interstitial N2 in amorphous In-Zn-O (In:Zn = 2:1), at a site beside a void where it rests at charge 0 as an N2 molecule, with N bonded to no metal, and N bonded to no metal, Fermi level at the conduction band minimum, against N2 gas by HSE06 (remark: a learned potential made the glass; not checked against measurements; without dispersion; one site in one model) → formation energy (charge 0) 1.43 eV
methylated amorphous SiO2 with 2.8 Si-CH3/nm² and 1.4 OH/nm² (model of SiOCH), reaction O-H* + TaCl5 → O-TaCl4* + HCl at a full inhibitor layer of (dimethylamino)trimethylsilane (bound by SiMe3(NMe2) + H* → SiC3H9* + C2H7N; 0.7 per nm²), 1.45 nm² cell, gas at 10 Pa by transition-state theory on r2SCAN+rVV10 (remark: not checked against measurements; one patch of a glass that a learned potential made; the slab may have a lower form; with estimated vibrations) → log10 of the prefactor of the reaction from the adsorbed state in s⁻¹ (400 °C) 12.2, log10 of the rate constant of the reaction from the adsorbed state in s⁻¹ (400 °C) -1.7
gas-phase reaction GeCl3(OiPr) → GeHCl3 + Me2CO by r2SCAN-D4//PBE0-D3(BJ) (remark: not checked against measurements) → activation enthalpy at 298 K (one step) 229.3 kJ/mol
vacuum-separated Hf0.5Zr0.5O2 (011) slab containing 10 cation planes and constructed from the non-centrosymmetric orthorhombic structure (space group Pca2_1), polar axis c, Hf and Zr in alternate planes, bare by r2SCAN+rVV10 (remark: not checked against measurements; it may have no barrier to the lower form; only metastable) → mean bond length in cation layer 1 (counted from the polarization's positive face) 2.039 Å, mean bond length in cation layer 2 (counted from the polarization's positive face) 2.122 Å, mean bond length in cation layer 3 (counted from the polarization's positive face) 2.129 Å, mean bond length in cation layer 4 (counted from the polarization's positive face) 2.130 Å, mean bond length in cation layer 5 (counted from the polarization's positive face) 2.127 Å, mean bond length in cation layer 6 (counted from the polarization's positive face) 2.124 Å
substitutional Sn (Si site) at the (110) twin boundary of NiSi in the MnP structure, 1.47 solute atoms per nm² by r²SCAN (remark: not checked against measurements) → segregation energy from the same sort of site in bulk NiSi (negative if bound) (most stable site) -0.12 eV
3C-SiC in F-43m, interstitial Ta by G₀W₀@r2SCAN + r2SCAN relaxation energies (remark: a lower state may be missing; spin-orbit coupling matters here, and is left out; less sure for a partly filled d or f shell; an unsure finite-size correction; not converged with the cell's size; not checked against measurements) → transition level above valence band (+3/+2) 1.18 eV
reaction Ni(EtCp)2(g) + 2 SiH3CH3(g) → NiSi2(s) + 2 cyclo[C(CCH2)CHCHCHCH](g) + 6 H2(g) + 2 CH3(g) by rev-vdW-DF2 (remark: this method missed its lab check, putting depositions too far uphill) → electronic reaction energy 8.24 eV, reaction free energy with each gas at 1 bar (200 °C) 2.80 eV, reaction free energy with each gas at 1 bar (300 °C) 1.90 eV, reaction free energy with each gas at 1 bar (400 °C) 0.98 eV
gas-phase ligand exchange Pt(CH3)3Cp + AlH3 → PtH(CH3)2Cp + AlH2(CH3) by ωB97M-V//ωB97X-D3(BJ) (remark: not checked against measurements) → transition-state enthalpy at 298 K (relative to the separated reactants, singlet path, step 1 of 2) 35.9 kJ/mol
C in Fd-3m, Er on C's site, with chemical potentials relative to the elements of 0 eV for Er and 0 eV for C by r2SCAN with HSE06 band edges (remark: not converged with the cell's size; an unsure finite-size correction; the guest's 4f shell is frozen; not checked against measurements) → formation energy with Fermi level at valence band top (charge +2) 14.44 eV
TiN(111), with a full layer of O in the places of the next N, and H on one O in three, carrying the product of O-H* + MoO2Cl2 → O-MoO2Cl* + HCl, H2 adsorbed, 0.93 nm² cell, gas at 10 Pa by transition-state theory on r2SCAN+rVV10 (remark: not checked against measurements; includes a surface proton's move) → log10 of the equilibrium fractional coverage by the intact molecule, ignoring reactions (250 °C) -8.4
polar orthorhombic (Pca21) Hf0.5Zr0.5O2 with La on 12.5% of the cation sites and Nb on 12.5% of the cation sites, stress-free, one quasi-random Hf12Zr12La4Nb4O64 cell, uniform polarization reversal with the polar and spacer layers swapping roles by LDA (remark: the same calculation in r2SCAN+rVV10 missed its lab check; real films switch at far lower fields) → intrinsic coercive field from the path's steepest slope (forward) 6.8 MV/cm, intrinsic coercive field from the path's steepest slope (backward) 10.4 MV/cm
amorphous InGaZnO4 (cooled at 270 K/ps), Ga atom (bonded to 4 O; 3.15 Å from the defect) at interstitial H (charge -1; as H on metal; nearest metals Zn at 1.6 Å, Zn at 2.0 Å, In at 2.7 Å, Ga at 2.8 Å and Zn at 3.1 Å) by HSE06 on r2SCAN geometries (remark: such values missed their lab check; a learned potential made the glass; usually not the lowest form at this charge; includes a lasting rearrangement of the glass) → quadrupole coupling C_Q of ⁷¹Ga -21.3 MHz
Al3 C5 Hf3 in P6_3/mmc, r2SCAN structure by HSE06 → ballistic conductance per area (across the (0001) plane) 0.0321 ×10¹⁵ S/m², ballistic conductance per area (across the (10-10) plane) 0.286 ×10¹⁵ S/m², ballistic conductance per area (across the (11-20) plane) 0.286 ×10¹⁵ S/m², ballistic conductance per area (across the (10-11) plane) 0.285 ×10¹⁵ S/m²
an antiparallel bilayer of HfSe2 sliding from AbC AcB to AbC BaC stacking, at -4% biaxial strain, sites lettered from the bottom, anions in capitals by LDA (remark: not checked against measurements; rough, as the gap is nearly or fully closed) → energy of a shear domain wall (Frenkel-Kontorova model) 0.573 eV/nm, energy of a tensile domain wall (Frenkel-Kontorova model) 0.880 eV/nm, width of a tensile domain wall (Frenkel-Kontorova model) 6.07 nm
O_i near the interfaces of HfO2 with a SiO2 interlayer on Si(001), 1.1 Å into the amorphous SiO2 from interface 1, the upper (001) face of Si against SiO2, bonded to 2 Si at charge 0, bonded to 2 Si at charge -2 by r²SCAN (remark: one site in one model; one charge is only metastable; the defect moves or rebonds away from this site; not converged with the cell's size; its depth differs with its charge; the same calculation in HSE06 missed its lab check) → transition level above valence band of Si (0/-1) 5.05 eV, transition level above valence band of Si (-1/-2) -3.66 eV
clean Cu(110) surface after uptake of 11.2 Cl atoms/nm², 0.72 nm² cell by r2SCAN+rVV10 (remark: a rebuilt layer, which a real surface needn't reach) → mean Bader charge before the modification (surface Cu bonded to 1 Cl of the added atoms) -0.01 e, mean Bader charge after the modification (surface Cu bonded to 1 Cl of the added atoms) 0.16 e, mean length of the intact back bonds to Cu before the modification (surface Cu bonded to 1 Cl of the added atoms) 2.516 Å, mean length of the intact back bonds to Cu after the modification (surface Cu bonded to 1 Cl of the added atoms) 2.536 Å
aqueous-phase Si-H cleavage reaction between HF and the SiH2(SiH3)-H cluster representing silicon, 3 further explicit waters, etchant at 1 mol/L, direct path with no adduct by ωB97M-V/SMD//B3LYP-D4 (remark: this method missed its lab check) → electronic energy of the reactant complex relative to the separated reactants -14.0 kJ/mol, electronic energy of the transition state relative to the separated reactants (Si-F forms, Si-H breaks and 4 H transfers) 45.2 kJ/mol, electronic energy of the product complex relative to the separated reactants -66.3 kJ/mol
breakup of the loosely bound anionic complex SnF4(AsH3)⁻ into free F⁻ and neutral SnF3(AsH3) in vacuum by ωB97M-V//ωB97X-D3(BJ) (remark: not checked against measurements) → dissociation energy at 0 K 3.52 eV
amorphous Al2O3 with 7.2 OH per nm², C atom (bonded to 2 H and 2 C; one of 2 alike) of intact adsorbed trimethyl(pyrrolidino)silane, coverage 0.90 per nm² by HSE06 ΔSCF on r2SCAN+rVV10 geometries (remark: its lab check passed, but had no case like this; one small patch, and a learned potential made the glass; the surface is metastable, as it has a lower form; a bond of the surface opens) → core-level C 1s binding energy (from the vacuum level of the adsorbate-free surface, calibrated to one measured line) 290.66 eV
a-In–Ga–Zn–O with cation ratio In:Ga:Zn = 4:2:3, O atom (neighbours Zn at 2.02 Å (which has 5 O), Zn at 2.04 Å (4 O), In at 2.17 Å (6 O), In at 2.21 Å (5 O)), defect-free, quenched sample 3, 1 eV broadening, energy scale calibrated to ZnO's measured peak by r2SCAN with a full core hole (remark: not checked against measurements; a learned potential made the glass) → peak cross-section of the O K-edge absorption (1st of 4 peaks) 1.25 Mb, peak cross-section of the O K-edge absorption (2nd of 4 peaks) 0.72 Mb, peak cross-section of the O K-edge absorption (3rd of 4 peaks) 0.60 Mb, peak cross-section of the O K-edge absorption (4th of 4 peaks) 0.59 Mb
CH2NH2 on W(110) by rev-vdW-DF2 → shortest bond from adsorbate C to surface W 2.27 Å, shortest bond from adsorbate N to surface W 2.23 Å, longest C-H bond length within the adsorbate 1.13 Å, C-N bond length within the adsorbate 1.50 Å, N-H bond length within the adsorbate 1.03 Å
amorphous HfSiO4 network, reaction Hf-O + NH3 → Hf-NH2 + H-O of one molecule with one Hf-O bond, at one 2.11 Å bond picked as typical, with the attacked Hf bonded to 6 O, and the leaving O to 1 Si and 2 Hf at angles of 92° and 135° to the bond by PBE0-D3(BJ) on r2SCAN+rVV10 geometries (remark: a learned potential made the glass; the attacked bond doesn't fully break) → computed gap of the cell at Γ (at the transition state) 6.17 eV, computed gap of the cell at Γ (in the product) 6.33 eV
structurally reorganized variant of NH2- and NH-bearing amorphous Si3N4, one impact of a neutral 25 eV Ar atom, incident along the normal, on a line that passes 1.32 Å from N 3.1 Å below the top and 1.86 Å from N 2.8 Å below the top, slab at 0 K, depths below the host's highest atom, negative above it by r2SCAN molecular dynamics (remark: one trajectory, not a mean; a learned potential made the glass) → gain in potential energy (at 215.6 fs) 6.01 eV
As1 Ga1, zirconium on the gallium site by DD-RSH-CAM → distance from the Zr atom to its nearest neighbour, As (charge +1) 2.57 Å, displacement of the Zr atom from the lattice site (charge +1) 0.18 Å